Crystal & System & Theory & Remark & Result \\
\hline
otherwise clean Ge(001)-2×1 & reaction PHC(CH3)3* → PC(CH3)3* + H* (decomposition of an adsorbed fragment; the group's H moves to a surface Ge atom that is bonded to its site, and its P atom bonds to a surface Ge atom that is bonded to its site) at neighbouring atoms of two dimers in one row (Ge-PHC(CH3)3 and Ge-H), 2.56 nm² cell & HSE06-D3(BJ)//r2SCAN+rVV10 & not checked against measurements & reaction energy 0.14 eV; reaction energy for forming the product at the most favorable site found 0.13 eV \\
Al(C$_2$H$_5$)$_3$Cl* dissociating to Al(C$_2$H$_5$)$_2$Cl* + C$_2$H$_5$* on Al/Cu-terminated η2 CuAl(001) in the b < c < a axis convention & - & r2SCAN+rVV10//rev-vdW-DF2 & this method puts whole depositions too far uphill & ΔE$_{rxn}$ (species adsorbed separately) -0.76 eV \\
the reaction CH3NH2* → CH3* + NH2* on Si-terminated Mo5Si3(110) & - & r2SCAN+rVV10//rev-vdW-DF2 & not checked against measurements & ΔE$_{rxn}$ (species adsorbed separately) -1.18 eV \\
reaction Al(iPr-amd)(C2H5)2* → Al(iPr-amd)(C2H5)* + C2H5* on Al/Cu-terminated θ-CuAl2(101) & iPr-amd: N,N'-diisopropylacetamidinate & r2SCAN+rVV10//rev-vdW-DF2 & this method puts whole depositions too far uphill & ΔE$_{rxn}$ (species adsorbed separately) -0.87 eV \\